First-principles data

La3Ni2Ge2 (Immm) by DFT (r2SCAN) → calculated band-gap energy 0.00 eV
HgZn₃Se₃Te (Imm2, orthorhombic) by PET-OMAD-S (machine-learned potential) → G_VRH 22.00 GPa, polycrystalline Young's modulus (Hill) 58.27 GPa, Poisson's ratio (Hill) 0.324, longitudinal wave velocity of the polycrystalline aggregate 3.674 km/s, S-wave velocity of the polycrystalline material 1.875 km/s, Debye temperature from elastic wave velocities 213.2 K
Y₅LiIn₄ (P4/mmm, tetragonal), 1 GPa by DFT (r2SCAN) → a-axis lattice constant 3.618 angstrom, unit cell dimension c 19.68 angstrom, density 5.869 g/cm^3, mean nearest-neighbor separation 3.213 angstrom, shortest center-to-vertex distance in the In coordination polyhedron 3.191 angstrom, maximum distance from In to its first-shell neighbors 4.045 angstrom
Mg4PdZn2 (R-3m) by MACE-MPA-0 (machine-learned potential) → G_VRH 26.47 GPa, polycrystalline Young's modulus (Hill) 67.50 GPa, elastic stiffness constant C11 92.78 GPa, elastic stiffness constant C12 41.77 GPa, elastic stiffness constant C13 21.36 GPa, elastic stiffness constant C33 96.45 GPa
La₂YAlO₆ (R3̄, rhombohedral) by DFT (PBEsol) → V/N 12.9 Å3/atom
Fe₂Co₃MnNi₂ (Cmmm, orthorhombic) by DFT (PBEsol) (remark: not the ground state) → net magnetic moment μ 1.32 μB/atom
Mn₂CoInN (P4/mmm, tetragonal), biaxially strained by -2% in the (001) plane by DFT (PBEsol) → a-axis lattice constant 3.708 angstrom, unit cell dimension c 3.986 angstrom, density 9.019 g/cm^3, mean nearest-neighbor separation 2.035 angstrom, shortest center-to-vertex distance in the Mn coordination polyhedron 1.854 angstrom, maximum distance from Mn to its first-shell neighbors 1.854 angstrom
K3SeO4F (P-43m) by hybrid DFT (HSE06) (remark: doubtful: two programs disagree under PBEsol) → mean bond length between the Se site and its 4 nearest neighbours 1.644 angstrom
Mg₂HgMnTe₄ (P3m1, trigonal) by LDA (VWN) (remark: not the ground state; doubtful: the gap is so narrow that the bands may be inverted) → CBM effective mass 0.06 m₀
Mn₂MoN (P6̄m2, hexagonal) by BLYP → DOS within ~0.2 eV of E_F 1.106 states/eV per atom, mean Fermi velocity ⟨v_F⟩ 2.412 10⁵ m/s, spin polarisation near the Fermi level -16.11 %, largest single-site spin moment (m_max) 0.614 μB
CrPt4Zn (P4/mmm) by PBEsol+DMFT (remark: not the ground state) → calculated band-gap energy 0.00 eV
KTaO2 (R3m) by DFT-LDA → wavenumber of the lowest-lying optical phonon at the Brillouin zone centre (negative if imaginary) 125.1 cm⁻¹